SrPbF6 (strontium hexafluoroplumbate(IV)) (#148), in the SrSnF6 lattice / r2SCAN0 / calculated band-gap energy 7.5 eV
Pd4CuIn (P3m1) / HSE06 / calculated band-gap energy 0.0 eV
SrPdGe3 (#42) / HSE06 / calculated band-gap energy 0.0 eV; vs experiment: SrPdGe3 (BaNiSn3 type, I4mm): band gap = 0 eV (a metal, no gap)
Hf3Se4Te2 (P-3m1) / r2SCAN+D3(BJ) / calculated band-gap energy 0.0 eV
KNaHfF6 (#149) / DD-PBE0 / calculated band-gap energy 13.6 eV
Cs3KH4 (Cmmm) / PBEsol / calculated band-gap energy 1.9 eV
La2CaTiO6 (R-3) / HSE06 / calculated band-gap energy 5.0 eV
Pb3S2Se (#139), at 4 GPa / SCAN+rVV10 / calculated band-gap energy 0.3 eV
Cr2Ni (#227), in the Cr2Ir lattice / HSE06 / calculated band-gap energy 0.0 eV
CaAu2In (#123) / MS2 / calculated band-gap energy 0.0 eV
Mg3TaPd4 (P4/mmm), on the lattice of Mg3HfPd4 / HSEsol / calculated band-gap energy 0.0 eV
MgCdSi2Sb2As2 (#5) / r2SCAN+rVV10 / calculated band-gap energy 0.9 eV
Ba4Au4BiSb3 (#215) / HSE06 / calculated band-gap energy 0.0 eV
Fe2P2O7 (iron(II) pyrophosphate) (#12) / SCAN (remark: doubtful: the run may have ended in a false, metastable or unconverged electronic or spin state) / calculated band-gap energy 0.3 eV
NaSnIrH6 (P3m1) / HSE06 / calculated band-gap energy 2.4 eV
AuSn2Sb (#12) / WC / calculated band-gap energy 0.0 eV